Calculated properties

| compound | space group | method | result | measured |
|---|---|---|---|---|
| Hf2WO7 | P1 | r²SCAN+rVV10 | theoretical minimum direct energy gap 1.99 eV | - |
| Rb3K4Mg8Ga8(NO)F48·H2O | P1 | DFT-HSE06 | theoretical minimum direct energy gap 3.27 eV; theoretical Eg (with SOC) 3.27 eV | - |
| Mg₉FeO₁₀(OH)₂ | P3m1 | DFT-HSE06 | theoretical minimum direct energy gap 2.00 eV | - |
| Ag7Zn7Fe3GaO3F27 | P3 | DFT-HSE06 | theoretical minimum direct energy gap 2.87 eV | - |
| LiMnMoO₄F | Cc | DFT-HSE06 | theoretical minimum direct energy gap 3.59 eV; theoretical Eg (with SOC) 3.45 eV | - |
| Fe₂O₃ | P6̄m2 | DFT-HSE06 | theoretical minimum direct energy gap 3.90 eV; calculated density 3.25 g/cm³; formation energy with respect to competing phases 116 meV/atom | Fe2O3 (corundum, R-3c): smallest direct gap 2.58 eV (photoelectrochemical spectral response); Fe2O3 (haematite, R-3c): density 5.2 g/cm³ |
| LiBi₂OsO₆ | R3 | DFT-HSE06 | theoretical minimum direct energy gap 2.27 eV; calculated density 9.13 g/cm³; formation energy with respect to competing phases 30 meV/atom | - |
| B₄O₃N₂ | Fdd2 | DFT-HSE06 | theoretical minimum direct energy gap 6.09 eV | - |